Computed values

| crystal | space group | theory | average DOS within approximately ±0.4 eV of the Fermi level [states/eV per atom] |
|---|---|---|---|
| cubic WCr2 | Fd-3m, No. 227 | DFT (r2SCAN) | 1.210 |